DFT results

compound  system  method  remark  result
InAlP2 (P-4m2) with S on 1.56% of the P sites (3.4×10²⁰ cm⁻³)  ordered alloy, periodic array of neutral dopants, at the undoped r2SCAN lattice, no spin-orbit coupling  r2SCAN meta-GGA  the same calculation in HSE06 missed its lab check  optical effective mass along c (undoped host with as many electrons in rigid bands) 0.318 m_e; optical effective mass perpendicular to c (undoped host with as many electrons in rigid bands) 0.517 m_e
Cl-substituted α-Ga2O3 (R-3c) ([Cl] = 2.6×10²¹ cm⁻³, 4.17% of O sites)  periodic array of neutral dopants, at the undoped r2SCAN lattice, no spin-orbit coupling  LAK on r2SCAN geometries  the same calculation in HSE06 missed its lab check  optical effective mass along c (undoped host with as many electrons in rigid bands) 0.559 m_e; optical effective mass perpendicular to c (undoped host with as many electrons in rigid bands) 0.521 m_e
GaAlAs2 (P-4m2) doped with selenium to 6.8×10²⁰ cm⁻³ (3.12% of the arsenic sites)  ordered alloy, periodic array of neutral dopants, at the undoped r2SCAN lattice, no spin-orbit coupling  LAK on r2SCAN geometries  the same calculation in HSE06 missed its lab check  optical effective mass along c (undoped host with as many electrons in rigid bands) 0.395 m_e; optical effective mass perpendicular to c (undoped host with as many electrons in rigid bands) 0.337 m_e
2H-phase MoTe2 (P63/mmc) with 1.56% As-for-Te substitution (dopant concentration 4.1×10²⁰ cm⁻³)  bulk layered crystal, periodic array of neutral dopants, at the undoped r2SCAN+rVV10 lattice, no spin-orbit coupling  LAK on r2SCAN+rVV10 geometries  the same calculation in HSE06 missed its lab check  optical effective mass along c (undoped host with as many holes in rigid bands) 1.81 m_e; optical effective mass perpendicular to c (undoped host with as many holes in rigid bands) 0.965 m_e
GaAlAs2 (P-4m2) doped with silicon to 6.8×10²⁰ cm⁻³ (6.25% of the aluminum sites)  ordered alloy, periodic array of neutral dopants, at the undoped r2SCAN lattice, no spin-orbit coupling  HSE06 on r2SCAN geometries  this method missed its lab check  optical effective mass along c (undoped host with as many electrons in rigid bands) 0.368 m_e; optical effective mass perpendicular to c (undoped host with as many electrons in rigid bands) 0.307 m_e
Ti_Zn-doped Zn2SnO4 (P4122) at 6.25% site fraction, 1.5×10²¹ Ti/cm³  periodic array of neutral dopants, site beside 6 O, at the undoped r2SCAN lattice, site symmetry 2, no spin-orbit coupling  LAK on r2SCAN geometries  the same calculation in HSE06 missed its lab check  optical effective mass along c (undoped host with as many electrons in rigid bands) 0.460 m_e; optical effective mass perpendicular to c (undoped host with as many electrons in rigid bands) 0.470 m_e
InAlP2:Cd (P-4m2, 12.5% of In sites, [Cd] = 1.4×10²¹ cm⁻³)  ordered alloy, periodic array of neutral dopants, at the undoped r2SCAN lattice, no spin-orbit coupling  HSE06 on r2SCAN geometries  this method missed its lab check  optical effective mass along c (undoped host with as many holes in rigid bands) 0.690 m_e; optical effective mass perpendicular to c (undoped host with as many holes in rigid bands) 0.656 m_e
Ga-doped wurtzite CdSe (P6₃mc) with 6.25% of the Cd sites replaced by Ga (1.1×10²¹ cm⁻³)  periodic array of neutral dopants, at the undoped r2SCAN+rVV10 lattice, no spin-orbit coupling  r2SCAN meta-GGA  the same calculation in HSE06 missed its lab check  optical effective mass along c (undoped host with as many electrons in rigid bands) 0.449 m_e; optical effective mass perpendicular to c (undoped host with as many electrons in rigid bands) 0.481 m_e
2H-phase MoSe2 (P63/mmc) with 4.17% V-for-Mo substitution (dopant concentration 6.7×10²⁰ cm⁻³)  bulk layered crystal, periodic array of neutral dopants, at the undoped r2SCAN+rVV10 lattice, no spin-orbit coupling  HSE06 on r2SCAN+rVV10 geometries  this method missed its lab check  optical effective mass along c (undoped host with as many holes in rigid bands) 1.23 m_e; optical effective mass perpendicular to c (undoped host with as many holes in rigid bands) 0.806 m_e
GaAlAs2 (P-4m2) doped with cadmium to 6.8×10²⁰ cm⁻³ (6.25% of the aluminum sites)  ordered alloy, periodic array of neutral dopants, at the undoped r2SCAN lattice, no spin-orbit coupling  LAK on r2SCAN geometries  the same calculation in HSE06 missed its lab check  optical effective mass along c (undoped host with as many holes in rigid bands) 0.498 m_e; optical effective mass perpendicular to c (undoped host with as many holes in rigid bands) 0.499 m_e
Zn2SnO4 (P4122) with 3.12% of the Zn atoms replaced by Ti (7.7×10²⁰ cm⁻³)  periodic array of neutral dopants, site beside 6 O, at the undoped r2SCAN lattice, no spin-orbit coupling  TASK on r2SCAN geometries  the same calculation in HSE06 missed its lab check  optical effective mass along c (undoped host with as many electrons in rigid bands) 0.421 m_e; optical effective mass perpendicular to c (undoped host with as many electrons in rigid bands) 0.414 m_e